We ran MACE-MPA-0+D3(BJ) (machine-learned potential) on ordered CuInSe0.5S0.5Te (space group C2) and found that its bulk modulus is 54 GPa.
We ran MACE-MPA-0 (machine-learned potential) on ZnCo3Ca2 (space group R-3m) and found that its bulk modulus is 77 GPa.
We ran rVV10 on MoHfS2Te2 (space group P-6m2) and found that its bulk modulus is 42 GPa.
We ran SevenNet-l3i5 (machine-learned potential) on Cd3PtBa (space group I4mm) and found that its bulk modulus is 44 GPa.
We ran MACE-MPA-0 (machine-learned potential) on Hf4O (space group Pm-3m) and found that its bulk modulus is 142 GPa.
When PtNb (space group Pmma) is calculated with DFT-PBEsol, the bulk modulus is 255 GPa.
We ran DFT-PBEsol on KFrCl2 (space group R-3m) and found that its bulk modulus is 16 GPa.
When ordered Si2.5Ge0.5C2 (space group I-4) is calculated with DFT-PBEsol, the bulk modulus is 177 GPa.
We ran PET-OMAD-S (machine-learned potential) on ordered PbHg2Se1.5S1.5 (space group P1) and found that its bulk modulus is 28 GPa.
We ran DFT-r2SCAN on Zr3ScC (space group Pm-3m) and found that its bulk modulus is 120 GPa.
We ran DFT-HSE06 on Mo2WTa3 (space group P4/mmm) and found that its bulk modulus is 254 GPa.
When Mg2Pt2La (space group P4/mmm) is calculated with DFT-PBEsol, the bulk modulus is 94 GPa.
We ran SevenNet-0 (machine-learned potential) on K2TlCl3 (space group Immm) and found that its bulk modulus is 16 GPa.
When La2W4Pb3SiC2 (space group I4mm) is calculated with MACE-MPA-0 (machine-learned potential), the bulk modulus is 118 GPa.
When FeIr7 (space group Fm-3m) is calculated with DFT-HSE06 (remark: not the ground state), the bulk modulus is 359 GPa.
We ran BLYP on PbHgMg2 (space group Fm-3m) and found that its bulk modulus is 32 GPa.
We ran MACE-MPA-0 (machine-learned potential) on SnPb2SrO (space group P4/mmm) and found that its bulk modulus is 54 GPa.
We ran PET-OMat-S (machine-learned potential) on NiCo3GeSi3 (space group R3) and found that its bulk modulus is 190 GPa.
When HgSrC2O6 (space group R-3) is calculated with DFT-PBEsol, the bulk modulus is 77 GPa.
When Al3Rh2Nb (space group P4/mmm) is calculated with DFT-HSE06, the bulk modulus is 191 GPa.
When GaNb4C2P (space group P-6m2) is calculated with PET-MAD-S 1.6 (machine-learned potential), the bulk modulus is 189 GPa.
We ran DFT-HSE06 on GaCa3O (space group Pm-3m) and found that its bulk modulus is 53 GPa.
When Zr2BC (space group Amm2) is calculated with DFT-HSE06, the bulk modulus is 205 GPa.
We ran PET-MAD-S 1.6 (machine-learned potential) on ordered Cd0.6Zn0.4Se0.2S0.2Te0.6 (space group Cm) and found that its bulk modulus is 46 GPa.